Simulation summary

ScCu2Si [Cmcm], As substituting for Si, 1 in 8
functional: r²SCAN
substitutional energy: -0.46 eV

HfAgZn [I4mm], neutral interstitial H (H_i), 27-site supercell
functional: vdW-DF-C09
average DOS within approximately ±0.4 eV of the Fermi level: 0.688 states/eV per atom

InAl3Sb4(11-20) [R3m], t_film = 8.8 Å
functional: r²SCAN
surface energy: 0.56 J m-2

Hf2ZrSnS8 [C2/m], atomically thin sheet, 1-layer slab
functional: HSE06+BSE
binding energy of the lowest zero-momentum exciton: 0.720 eV
energy of the lowest optically active exciton: 1.521 eV

Y2FePt3Ge4 [P-4m2]
functional: r2SCAN-L
average DOS within approximately ±0.4 eV of the Fermi level: 0.494 states/eV per atom

TiAl2 [I41/amd], Mn substituting for Al (next to 6 Al and 6 Ti), 12.5% Mn
functional: MN15-L
average DOS within approximately ±0.4 eV of the Fermi level: 0.489 states/eV per atom
degree of spin polarisation around E_F: -10.75 %
cell spin magnetic moment: 2.885 μ_B
maximum local spin moment: 3.897 μ_B

AgCu9(100) [C2/m], t_film = 4.0 Å
functional: HSE06
remark: doubtful: it includes the strain energy of another functional's geometry
surface energy: 1.51 J m-2

CoIn4 [Pm-3m]
functional: PET-OMat-S (machine-learned potential)
bulk modulus B: 52 GPa